Computed values

We ran HSE06-D3(BJ)//r²SCAN+rVV10 on the reaction O-H* + RuCp2 → O-Ru(C5H5)* + CpH (RuCp2 = bis(cyclopentadienyl)ruthenium) at a full inhibitor layer of bis(dimethylamino)dimethylsilane (bound by SiMe2(NMe2)2 + H* → SiC4H12N* + C2H7N; 0.7 per nm²) on methyl-functionalized amorphous SiO₂ (model of SiOCH) with 2.8 Si-CH₃/nm² and 1.4 OH/nm² (cell footprint 1.45 nm²) (remark: not checked against measurements; one patch of a glass that a learned potential made; the slab may have a lower form) and found that its transition-state energy referenced to the reactants at infinite separation is 2.03 eV, its activation energy Ea referenced to the adsorbed state is 2.74 eV, its ETS(inhibited) − ETS(uninhibited), each at its best site is 0.57 eV, its reaction energy from the separated reactants to the adsorbed products is 1.24 eV and its E(separated products) − E(separated reactants) is 2.62 eV.